Compound	Space group	Case	Theory	Remark	Result	expt.
GePt<sub>4</sub>Si<sub>3</sub>	R3m, #160	-	vdW-DF-cx	-	density of states within about 0.2 eV of the Fermi energy 0.220 states/eV per atom	-
MgO<sub>2</sub>Zn	P3m1, #156	under biaxial strain of +1% in the (10-10) plane	GLLB-SC	-	electron effective mass 0.33 mₑ	-
Se<sub>2</sub>V	-	free-standing 2D crystal, uniaxial ε = +0.5% along the shortest lattice translation	optB88-vdW	not the ground state	work function Φ 5.22 eV	-
Cd<sub>4</sub>SeTe<sub>3</sub>	P-4m2, #115	-	HSE06@PBE	-	computed minimum vertical band gap 1.345 eV	-
NiAs2	Pa-3	on the lattice of PtAs2	MACE-MPA-0 (machine-learned potential)	-	lowest optical phonon frequency at Γ (imaginary shown as negative) 79.48 cm-1	-
Pb2FeTaO6	Fm-3m	+2% uniaxial strain along [111]	vdW-DF-C09	not the ground state	magnetic moment 0.50 Bohr magnetons per atom	-
Fe3PtNi4	R-3m	-	MACE-MPA-0 (machine-learned potential)	-	elastic tensor component C<sub>44</sub> 72.61 GPa	-
Al<sub>2</sub>Cu	P-3m1, #164	under biaxial strain of +2% in the (0001) plane	DFT (PBE)	-	computed band gap E<sub>g</sub> 0.00 eV	unstrained Al2Cu (Al2Cu type, I4/mcm): band gap 0 eV (a metal, no gap)
Ba<sub>2</sub>FeO<sub>6</sub>Zr	Fm-3m, #225	pressure: 6 GPa	r2SCAN meta-GGA	doubtful: the run may have ended in a false, metastable or unconverged electronic or spin state	magnetic moment 0.20 Bohr magnetons per atom	-
BaO<sub>6</sub>PbZr<sub>2</sub>	Amm2, #38	-	DFT (PBEsol)	doubtful	electron effective mass 0.68 mₑ	-
Al8P3As5	R3m	+2% biaxial strain in the (0001) plane	DFT (PBEsol)	-	electron effective mass 0.34 mₑ	-
CGa<sub>4</sub>	P-43m, #215	-	RPBE	-	density of states within about 0.2 eV of the Fermi energy 0.328 states/eV per atom	-